{"compound": "F_i near the a-Al₂O₃/a-InGaZn₄O₇ interface", "system": "located 0.3 Å inside the amorphous Al₂O₃ layer from interface 1, coordinated by 2 Al at charge +3 and by 1 Al + 1 Zn at charge -1", "method": "hybrid DFT (HSE06)", "remark": "one site in one model", "net spin moment (charge state 0) [μB]": 1, "length of the F atom's shortest bond, to Al (charge state 0) [Å]": 1.922, "intrinsic atomic orbital (IAO) charge of the F atom (charge state 0) [e]": -0.61, "largest Hirshfeld spin of one atom, on O (charge state 0) [μB]": 0.69}
{"compound": "an O vacancy near the interface of SiO2 on relaxed Si0.25Ge0.75(001)", "system": "2.9 Å into the amorphous SiO2 from interface 2, at a site bonded to 2 Si", "method": "hybrid DFT (HSE06)", "remark": "one site in one model", "net spin moment (charge state 0) [μB]": 0.00, "shortest distance across the vacancy, Si-Si (charge state 0) [Å]": 2.38}
{"compound": "an O vacancy with 2 La in place of 2 Hf beside it near the interface of orthorhombic HfO2(100) on amorphous SiO2", "system": "0.7 Å into the orthorhombic HfO2 from interface 1", "method": "hybrid DFT (HSE06)", "remark": "one site in one model", "net spin moment (charge state 0) [μB]": 0.00}
{"compound": "In vacancy near the pseudomorphic In₀.₅Ga₀.₅As/InP(001) interface", "system": "distance from interface 1 into In₀.₅Ga₀.₅As = 8.1 Å, 4 bonds to As", "method": "hybrid DFT (HSE06)", "remark": "one site in one model", "net spin moment (charge state -1) [μB]": 2, "shortest distance across the vacancy, As-As (charge state -1) [Å]": 3.60, "largest Hirshfeld spin of one atom, on As (charge state -1) [μB]": 0.49}